At the DFT-LDA level, AlCuLu [#194] shows a density of states within about 0.2 eV of the Fermi energy of 0.602 states/eV per atom.
According to HISS, Ba2In3Mg [#8] (+1.5% biaxial strain in the (001) plane) has a density of states within about 0.2 eV of the Fermi energy of 0.412 states/eV per atom, a ΔE vs. the undeformed cell of 3.451 meV per atom and a ⟨σ∥⟩ (tension positive) of 1.056 GPa.
According to HSEsol, As2BiSb [#160] has a density of states within about 0.2 eV of the Fermi energy of 0.102 states/eV per atom.
According to r2SCAN meta-GGA, Ti4C3 [R3m] has a density of states within about 0.2 eV of the Fermi energy of 0.574 states/eV per atom.
According to WC, AlCTi [#129] has a density of states within about 0.2 eV of the Fermi energy of 0.487 states/eV per atom.
At the HSE06 hybrid DFT level, Al2Co3V [#123] shows a density of states within about 0.2 eV of the Fermi energy of 0.268 states/eV per atom, a near-EF spin polarization of 34.49 % and a highest spin moment of any atom of 1.524 Bohr magnetons.
At the WC level, CN4V2W3 [#156] shows a density of states within about 0.2 eV of the Fermi energy of 0.403 states/eV per atom.
At the LAK level, AlCuIr2 [#225] shows a density of states within about 0.2 eV of the Fermi energy of 0.877 states/eV per atom and an average vF of 4.212 10⁵ m/s.